At the HSE06 at r2SCAN's lattice level, the Ge-C pair (Ge_Si–C_N) in beta-Si₃N₄ (charge -1, C1 symmetry) shows an average distance between the defect C atom and 2 neighboring Si atoms of 1.730 Å.
At the PBEsol at r2SCAN's lattice level, the C-As pair (Cᵢ–As_Si) in Si (charge -1, Cs symmetry) shows a C–Si separation averaged over 2 neighbours of the defect's carbon atom (64-site supercell, single-k-point sampling) of 1.814 Å.